formula  case  theory  remark  result
bare α-Al2O3(0001)  O atom (in C2H3O2; bonded to C, and to Al of the surface) of reacted acetic acid (split into C2H3O2 (on Al) and H (on O)), coverage 0.73 per nm²  PBEsol ΔSCF on r2SCAN+rVV10 geometries  not checked against measurements; other products may be lower  EB(O 1s) − EB(O 1s, O bonded to C in AcOH gas) -0.63 eV
monoclinic zirconium dioxide  aluminum–vacancy complex (Al_{Zr}–v_{O}), charge +1, on the O site with 3 Zr at 2.05 to 2.16 Å, atom: O with 1 Al at 1.92 Å and 2 Zr at 2.05 to 2.09 Å, 1.9 Å from the defect  PBEsol ΔSCF on r2SCAN geometries  such values missed their lab check  O 1s BE shift referenced to the same crystallographic site in the pristine host 0.31 eV; ΔEB(O 1s) relative to the perfect-crystal O site average 0.09 eV